We ran HSE06+D3 on monoclinic S1 Sb2 Te2 in P2/m, No. 10 and found that its shortest distance from Sb to its first shell of neighbours is 2.615 Å and its longest distance from Sb to its first shell of neighbours is 3.212 Å.

When monoclinic Ba1 La1 Ni1 O6 Sb1 in Cm, No. 8 is calculated with HSE06, the shortest distance from Sb to its first shell of neighbours is 1.969 Å and the longest distance from Sb to its first shell of neighbours is 1.999 Å.